1. ZnNiYSi2 (space group I-4m2): r2SCAN-L (remark: doubtful: it includes the strain energy of another functional's geometry) ΔH_f -0.62 eV/atom
2. VNb3N4 (space group P3m1): r2SCAN+SOC (remark: doubtful: it includes the strain energy of another functional's geometry) ΔH_f -0.92 eV/atom
3. Cd2K2STeSe (space group Cm): SCAN (remark: doubtful: it includes the strain energy of another functional's geometry) ΔH_f -0.98 eV/atom
4. HfCuSiAs (space group P4/nmm): AM05 (remark: doubtful: it includes the strain energy of another functional's geometry) ΔH_f -0.60 eV/atom
5. MnPt8 (space group I4/mmm): BEEF-vdW (remark: doubtful: it includes the strain energy of another functional's geometry) ΔH_f -0.13 eV/atom
6. V4WRu (space group P4/mmm): PET-OMat-S (machine-learned potential) ΔH_f -0.21 eV/atom
7. SrEuMg2Bi4 (space group Cmcm): DFT-PBEsol ΔH_f -0.62 eV/atom
8. BaSr3Mg2S4Br4 (space group Amm2): DFT-r2SCAN ΔH_f -2.21 eV/atom
9. In3Zr3Sc (space group P63/m): DFT-r2SCAN ΔH_f -0.33 eV/atom
10. Al3Ga2InSb6 (space group R3): PET-OMAD-S+D3(BJ) (machine-learned potential) ΔH_f -0.03 eV/atom
11. PbO2 (space group I4/m): rSCAN (remark: doubtful: it includes the strain energy of another functional's geometry) ΔH_f -1.00 eV/atom [lab value: PbO2 (tetragonal, P42/mnm): formation enthalpy = -277.4 kJ/mol (298 K)]
12. Nb3Ta5Ba2O12 (space group Fmmm): vdW-DF-C09 (remark: doubtful: it includes the strain energy of another functional's geometry) ΔH_f -2.76 eV/atom
13. RuPdSrGe2 (space group I-4m2): PET-MAD-S 1.6 (machine-learned potential) ΔH_f -0.64 eV/atom
14. Bi2GaHf6 (space group P-62m): DFT-r2SCAN ΔH_f -0.33 eV/atom
15. Zn6Au2CuTa3 (space group Cmmm): SevenNet-0 (machine-learned potential) ΔH_f -0.17 eV/atom
16. BiCuBa (space group P-6m2): DFT-HSE06 (remark: doubtful: it includes the strain energy of another functional's geometry) ΔH_f -0.71 eV/atom